Computed values

dissociative electron capture by gaseous MnO(OH)2 to form the MnO(OH)⁻ anion and neutral OH
functional: ωB97M-V//ωB97X-D3(BJ)
remark: not checked against measurements; the double hybrid and the other functionals disagree
thermodynamic energy threshold E_thr at 0 K: 1.17 eV

the gas-phase reaction RuCp(dmpd) + NH3 → Ru(dmpd)(NH2) + CpH, dmpd: 2,4-dimethylpentadienyl
functional: transition-state theory on r2SCAN-D4//PBE0-D3(BJ)
remark: not checked against measurements; the saddle lies below the separated products; the barrier from the reactants' complex may be much higher
log10(k_obs/s⁻¹) under pseudo-first-order conditions, 100 Pa co-reactant, 200 °C: -15.6
log10(k_obs/s⁻¹) under pseudo-first-order conditions, 100 Pa co-reactant, 300 °C: -12.0
log10(k_obs/s⁻¹) under pseudo-first-order conditions, 100 Pa co-reactant, 400 °C: -9.9

Zn-Ti co-doped h-BN-like AlN (4.17% Zn, 4.17% Ti of cation sites), constrained to be planar, 0 GPa, Al44Zn2Ti2N48 quasirandom supercell, single configuration
functional: GGA-PBEsol
remark: not checked against measurements
cell parameter a: 3.312 Å
c lattice parameter: 4.170 Å

reaction NbO2(g) + e⁻ → NbO⁺(g) + O(g) + 2e⁻
functional: CCSD(T)//ωB97X-D3(BJ)
remark: not checked against measurements; some of this molecule's thresholds have a large triples correction
thermodynamic energy threshold E_thr at 0 K: 13.83 eV